Simulation summary

LAK predicts that V_As[0] (site 2 of 4) in ordered Ga0.25Al0.75As (space group No. 160) (-2% equibiaxial strain in (0001) ∥ cubic {111}, supercell size: 32 atoms, pure elemental reservoirs) (remark: doubtful: it includes the strain energy of another functional's geometry) has a formation enthalpy of 4.2 eV.
DFT (PBEsol) gives the (100) surface of SrCo2Ga5 (space group Immm) (4.0 Å film) a work function Φ of 3.4 eV.
DFT-LDA gives a neutral Pd vacancy in Ti3VPdSi3 (space group Pm) (32-atom cell, from the pure elements) (remark: doubtful: it includes the strain energy of another functional's geometry) a formation enthalpy of 2.3 eV.
BEEF-vdW predicts that a (110) film of Ru4CuAl5 (about 9 Å thick ({310} on the underlying cubic axes), with Ni for the outermost Ru) has a work function Φ of 4.5 eV.
HSEsol gives Mg4In3Ga2 (space group No. 12) a DOS within ~0.4 eV of EF of 0.329 states/eV per atom.
SevenNet-0 (machine-learned potential) gives ordered InP0.2As0.8 (space group No. 44) a formation energy from the elements of -0.2 eV atom⁻¹.
DFT (PBEsol) predicts that ordered W0.75Mo0.25 (space group No. 123) has a DOS within ~0.4 eV of EF of 0.517 states/eV per atom.
DFT (PBEsol) gives the (11-20) facet of LaFe2Si (space group No. 160) (3.9 Å thick) an E_surf of 1.8 J m⁻².
r2SCAN meta-GGA gives Pb2CdSe3 (space group Immm) a computed bandgap energy of 0.6 eV.
TASK predicts that the (110) surface of LaYS3 (space group P21/m) (10.6 Å film) has a conduction band minimum below the vacuum level of 3.6 eV.
r2SCAN+D3(BJ)-ATM predicts that Mg_Ag[0] (8-fold site) in Mg3Ag4Al (space group No. 166) (32-atom cell, chemical potentials of the pure elements) has a formation enthalpy of 0.6 eV.
DFT (PBEsol) predicts that the (010) facet of TiGa2F8 (space group No. 12) (3.4 Å thick) has a computed Eg (direct) of 1.786 eV.